DFT results

MoO<sub>2</sub>(C5H7O2)2 on the Mo(110) surface precovered with 14.3 Zn per nm², 1.75 nm² cell, acac: acetylacetonate | optB88-vdW//rev-vdW-DF2 (remark: the same calculation in rev-vdW-DF2 missed its lab check on clean surfaces; an adsorbed state may be short-lived; it binds differently on the clean surface) | change in adsorption energy from the clean surface (positive if weaker) 4.00 eV
CH<sub>3</sub>CH<sub>2</sub>O on Ru(0001) with 1.3 cod nm⁻² preadsorbed, 1.59 nm² cell, cod: 1,5-cyclooctadiene | r²SCAN+rVV10//rev-vdW-DF2 (remark: the same calculation in rev-vdW-DF2 missed its lab check on clean surfaces; the clean surface's cell may differ in width) | change in adsorption energy from the clean surface (positive if weaker) 0.20 eV